{"formula": "Ni2Ta9S6", "sg": "P-62m", "case": "r2SCAN structure", "xc": "LAK + Boltzmann transport with a constant relaxation time", "remark": "the same calculation in r2SCAN missed its lab check on Hall coefficients for a constant mean free path; so anisotropic that a polycrystal's value can lie far from the mean", "weak-field ordinary Hall coefficient at 295 K with the magnetic field along the a axis [×10⁻¹⁰ m³/C]": -5.17, "low-field ordinary Hall coefficient RH at 295 K for B ∥ c [×10⁻¹⁰ m³/C]": -29.2, "295 K ordinary Hall coeff. (low field, avg. over directions, − for electrons, + for holes) [×10⁻¹⁰ m³/C]": -13.2}
{"formula": "InLu₂Ni₂", "sg": "#65", "case": "r²SCAN geometry, c < a < b setting", "xc": "r²SCAN + Boltzmann transport with a constant mean free path", "remark": "this method missed its lab check; a component's sign depends on the scattering that is assumed; so anisotropic that a polycrystal's value can lie far from the mean", "weak-field ordinary Hall coefficient at 295 K with the magnetic field along the a axis [×10⁻¹⁰ m³/C]": -4.01, "low-field ordinary Hall constant at 295 K for a field applied along the b direction (positive if hole-like) [×10⁻¹⁰ m³/C]": 0.441, "low-field ordinary Hall coefficient RH at 295 K for B ∥ c [×10⁻¹⁰ m³/C]": 0.052, "295 K ordinary Hall coeff. (low field, avg. over directions, − for electrons, + for holes) [×10⁻¹⁰ m³/C]": -1.17}
{"formula": "GaLaMg", "sg": "#189", "case": "r2SCAN lattice parameters and atomic positions", "xc": "r²SCAN + Boltzmann transport with a constant relaxation time", "remark": "this method missed its lab check on Hall coefficients for a constant mean free path; so anisotropic that a polycrystal's value can lie far from the mean", "weak-field ordinary Hall coefficient at 295 K with the magnetic field along the a axis [×10⁻¹⁰ m³/C]": -111, "low-field ordinary Hall coefficient RH at 295 K for B ∥ c [×10⁻¹⁰ m³/C]": 167, "295 K ordinary Hall coeff. (low field, avg. over directions, − for electrons, + for holes) [×10⁻¹⁰ m³/C]": -18.1}
{"formula": "NbRhSi", "sg": "#62", "case": "geometry optimized at the r²SCAN level, axis convention b < a < c", "xc": "LAK + Boltzmann transport with a constant mean free path", "remark": "the same calculation in r2SCAN missed its lab check; the mean Hall coefficient's sign depends on the scattering that is assumed", "weak-field ordinary Hall coefficient at 295 K with the magnetic field along the a axis [×10⁻¹⁰ m³/C]": 6.33, "low-field ordinary Hall constant at 295 K for a field applied along the b direction (positive if hole-like) [×10⁻¹⁰ m³/C]": 7.55, "low-field ordinary Hall coefficient RH at 295 K for B ∥ c [×10⁻¹⁰ m³/C]": -5.99, "295 K ordinary Hall coeff. (low field, avg. over directions, − for electrons, + for holes) [×10⁻¹⁰ m³/C]": 2.63}